Compound, Symmetry, Case, Functional, Thermopower at n = 10¹⁹ cm⁻³ and T = 900 K with a scattering rate proportional to the density of states [uV/K], "S (p = 10¹⁹ cm⁻³, T = 900 K, 1/τ ∝ DOS) [uV/K]"
TlGaTeS, Fmmm, "temperature: 900, bands: hse06, doping: 19", "Boltzmann transport with scattering in proportion to the density of states (r2SCAN's bands fitted to HSE06's, with spin-orbit coupling)", -299, 295
MgZn3Te4, I-42m, "temperature: 900, bands: hse06, doping: 19", "Boltzmann transport with scattering in proportion to the density of states (r2SCAN's bands fitted to HSE06's, with spin-orbit coupling)", -146, 368
Sn4TeSe7, R3m, "temperature: 900, bands: hse06, doping: 19", "Boltzmann transport with scattering in proportion to the density of states (r2SCAN's bands fitted to HSE06's, with spin-orbit coupling)", -275, -306
Sr7Sn2Bi2, R-3m, "temperature: 900, bands: hse06, doping: 19", "Boltzmann transport with scattering in proportion to the density of states (r2SCAN's bands fitted to HSE06's, with spin-orbit coupling)", -476, 368
AgCuB2Se4, P222_1, "temperature: 900, bands: hse06, doping: 19", "Boltzmann transport with scattering in proportion to the density of states (r2SCAN's bands fitted to HSE06's, with spin-orbit coupling)", -267, 356
SnGeTeSe, P2_1/m, "temperature: 900, bands: hse06, doping: 19", "Boltzmann transport with scattering in proportion to the density of states (r2SCAN's bands fitted to HSE06's, with spin-orbit coupling)", -252, 246
Ba3BN3, Cmcm, "temperature: 900, bands: hse06, doping: 19", "Boltzmann transport with scattering in proportion to the density of states (r2SCAN's bands fitted to HSE06's, with spin-orbit coupling)", -399, 484
Sn2TeS, Pmn2_1, "temperature: 900, bands: hse06, doping: 19", "Boltzmann transport with scattering in proportion to the density of states (r2SCAN's bands fitted to HSE06's, with spin-orbit coupling)", -322, 314
MgCdTe4, R-3, "temperature: 900, doping: 19", scattering in proportion to the density of states in r2SCAN with spin-orbit coupling, -418, 429
Zn4SbAsI2, I-42m, "temperature: 900, bands: hse06, doping: 19", "Boltzmann transport with scattering in proportion to the density of states (r2SCAN's bands fitted to HSE06's, with spin-orbit coupling)", -208, 403